Calculations on intermetallic Fe2Zn (space group P-3m1, no. 164) with r²SCAN yield a crystallographic density D_x of 8.12 g/cm3, a formation energy with respect to competing phases of 46 meV/atom, an E_coh of 3.57 eV/atom and a DOS at E_F of 0.53 per eV per atom.

Calculations on intermetallic La6Rh3Pd (space group R3, no. 146) with r²SCAN yield a crystallographic density D_x of 7.70 g/cm3, a formation energy with respect to competing phases of 21 meV/atom, an E_coh of 5.09 eV/atom and a DOS at E_F of 0.81 per eV per atom.

Calculations on intermetallic BaPd2In2 (space group P2_1/m, no. 11) with r²SCAN+rVV10 yield a crystallographic density D_x of 7.90 g/cm3, a formation energy with respect to competing phases of 22 meV/atom, an E_coh of 3.94 eV/atom and a DOS at E_F of 0.58 per eV per atom.

Calculations on L21 Ni2ScSn with r²SCAN yield a crystallographic density D_x of 7.79 g/cm3, a formation energy with respect to competing phases of 8 meV/atom, an E_coh of 4.65 eV/atom and a DOS at E_F of 0.57 per eV per atom.